DFT results

PET-OMat-S (machine-learned potential) run on tetragonal PbCs₂GeI₂Br₄ (space group I4/mmm, no. 139) finished: highest Γ-point phonon frequency of the simulation cell = 148.3 1/cm
r²SCAN run on cubic SrH₂ (strontium hydride) (space group Fm3̄m, no. 225) finished: highest Γ-point phonon frequency of the simulation cell = 1037 1/cm
Stillinger-Weber (force field) run on WSeS, freestanding sheet finished: highest Γ-point phonon frequency of the simulation cell = 475.1 1/cm
MACE-MPA-0+D3(BJ) (machine-learned potential) run on Bi₂Sb₂Se₂STe₃, freestanding sheet finished: highest Γ-point phonon frequency of the simulation cell = 240.2 1/cm, E_mix (reference: Bi₂Sb₂Se₃Te₃ and Bi₂Sb₂S₃Te₃ sheets of the same type) = -1.606 meV atom⁻¹
AM05 run on ZnCd3O4 (space group P-43m) finished: highest Γ-point phonon frequency of the simulation cell = 516.0 1/cm, enthalpy of mixing ΔH_mix from the F4̄3m end members ZnO and CdO = 14.92 meV atom⁻¹
PBEsol run on orthorhombic Pb₂Sn₂SSe₂Te (space group Pmmm, no. 47) finished: highest Γ-point phonon frequency of the simulation cell = 190.0 1/cm
PET-MAD-S 1.6 (machine-learned potential) run on orthorhombic GaInAsSb (space group Pmm2, no. 25) finished: highest Γ-point phonon frequency of the simulation cell = 226.4 1/cm, enthalpy of mixing ΔH_mix from the P4̄m2 end members In₂AsSb and Ga₂AsSb = 18.82 meV atom⁻¹
PET-OMAD-S (machine-learned potential) run on rhombohedral KCsGe₂I₆ (space group R3m, no. 160) finished: highest Γ-point phonon frequency of the simulation cell = 162.2 1/cm
PET-OMat-S (machine-learned potential) run on orthorhombic Si₃Ge₂C₃ (space group Cmm2, no. 35) finished: highest Γ-point phonon frequency of the simulation cell = 674.7 1/cm, enthalpy of mixing ΔH_mix from the P4̄3m end members Si₅C₃ and Ge₅C₃ = 25.56 meV atom⁻¹
PET-OMat-S+D3(BJ) (machine-learned potential) run on tetragonal SrCsICl₂ (space group P4mm, no. 99) finished: highest Γ-point phonon frequency of the simulation cell = 227.7 1/cm
PET-MAD-S 1.6 (machine-learned potential) run on Zr2TiSe6, sheet finished: highest Γ-point phonon frequency of the simulation cell = 273.2 1/cm
PBE run on tetragonal Cd₂TeS (space group P4̄m2, no. 115) finished: highest Γ-point phonon frequency of the simulation cell = 235.4 1/cm, enthalpy of mixing ΔH_mix from the F4̄3m end members CdTe and CdS = 37.70 meV atom⁻¹
r²SCAN run on orthorhombic SnRbCsClI₅ (space group Imm2, no. 44) finished: highest Γ-point phonon frequency of the simulation cell = 263.3 1/cm
SevenNet-l3i5 (machine-learned potential) run on trigonal SnSiO₄ (space group P321, no. 150) finished: highest Γ-point phonon frequency of the simulation cell = 1139 1/cm
MACE-MPA-0 (machine-learned potential) run on orthorhombic Ta₃HfSe₃O₅ (space group Pmm2, no. 25) finished: highest Γ-point phonon frequency of the simulation cell = 641.7 1/cm
MACE-MPA-0 (machine-learned potential) run on rock-salt SrO (space group Fm3̄m, no. 225) finished: highest Γ-point phonon frequency of the simulation cell = 298.6 1/cm
MACE-MPA-0 (machine-learned potential) run on Al₂ZnO₄ spinel (space group Fd3̄m, no. 227) finished: highest Γ-point phonon frequency of the simulation cell = 720.6 1/cm
PET-OMat-S (machine-learned potential) run on half-Heusler SnPdZr finished: highest Γ-point phonon frequency of the simulation cell = 199.7 1/cm
PBEsol run on ilmenite-type TiMgO₃ finished: highest Γ-point phonon frequency of the simulation cell = 703.4 1/cm
PBE run on cubic BaSrTi₂O₆ (barium strontium titanium oxide) (space group Fm3̄m, no. 225) finished: highest Γ-point phonon frequency of the simulation cell = 749.8 1/cm
PBE run on Cu3TaSe3S (space group R3m) finished: highest Γ-point phonon frequency of the simulation cell = 392.8 1/cm, enthalpy of mixing ΔH_mix from the P4̄3m end members Cu₃TaS₄ and Cu₃TaSe₄ = -2.251 meV atom⁻¹
PET-OMat-S (machine-learned potential) run on In2AlGaP3As (space group Cm) finished: highest Γ-point phonon frequency of the simulation cell = 409.4 1/cm, enthalpy of mixing ΔH_mix from the Cm end members In₂Ga₂P₃As and In₂Al₂P₃As = 2.161 meV atom⁻¹
rigid-ion Morse (force field) run on orthorhombic SnZrGeSiO₈ (space group Imm2, no. 44) finished: highest Γ-point phonon frequency of the simulation cell = 1020 1/cm
PBEsol run on tetragonal Cd₂SeS (space group P4̄m2, no. 115) finished: highest Γ-point phonon frequency of the simulation cell = 270.1 1/cm, enthalpy of mixing ΔH_mix from the F4̄3m end members CdSe and CdS = 5.772 meV atom⁻¹
PBE run on tetragonal CaCdF₄ (calcium cadmium fluoride) (space group P4/mmm, no. 123) finished: highest Γ-point phonon frequency of the simulation cell = 378.0 1/cm
PBE run on orthorhombic InAlPAs (space group I2₁2₁2₁, no. 24) finished: highest Γ-point phonon frequency of the simulation cell = 395.7 1/cm, enthalpy of mixing ΔH_mix from the P4̄m2 end members In₂PAs and Al₂PAs = 2.383 meV atom⁻¹
GFN1-xTB (tight binding) run on cubic Si₃Ge₅ (space group P4̄3m, no. 215) finished: highest Γ-point phonon frequency of the simulation cell = 326.9 1/cm, alloy formation energy referenced to the Fd3̄m phases of germanium and silicon = -48.16 meV atom⁻¹
PBEsol run on cubic MgO (magnesium oxide) (space group Fm3̄m, no. 225) finished: highest Γ-point phonon frequency of the simulation cell = 540.5 1/cm
r²SCAN run on GaAlSeS, freestanding sheet finished: highest Γ-point phonon frequency of the simulation cell = 441.9 1/cm, E_mix (reference: Ga₂SeS and Al₂SeS sheets of the same type) = -34.71 meV atom⁻¹
SevenNet-0 (machine-learned potential) run on trigonal Hg₃Ru₉BC₂ (space group P3̄m1, no. 164) finished: highest Γ-point phonon frequency of the simulation cell = 601.5 1/cm, enthalpy of mixing ΔH_mix from the Pm3̄m end members Ru₃HgC and Ru₃HgB = -21.69 meV atom⁻¹
PBEsol run on rock-salt InN finished: highest Γ-point phonon frequency of the simulation cell = 468.6 1/cm
r²SCAN run on cubic In₃GaSb₄ (indium gallium antimonide) (space group P4̄3m, no. 215) finished: highest Γ-point phonon frequency of the simulation cell = 191.6 1/cm, enthalpy of mixing ΔH_mix from the F4̄3m end members InSb and GaSb = 12.55 meV atom⁻¹